First-principles data

compound, system, theory, remark, "log10(k1/s⁻¹), forward step, T = 200 °C", "log10(k1/s⁻¹), forward step, T = 300 °C", "log10(k1/s⁻¹), forward step, T = 400 °C"
decomposition of MoOCl₄* to MoCl₄* + O* over silicon-terminated Mo₃Si(110) with preadsorbed hydrogen (14.8 atoms/nm²), 1.35 nm² surface supercell, harmonic transition-state theory on rev-vdW-DF2, "this method missed its lab check on clean surfaces' barriers; the layer rearranges into a higher form than its reference, and a lower one may exist; it may split as it lands; the saddle has no imaginary mode on a rigid slab; the saddle is mainly another motion than the bond's breaking; may be too fast, as any rise to the separated fragments isn't counted", 4.8, 6.1, 7.1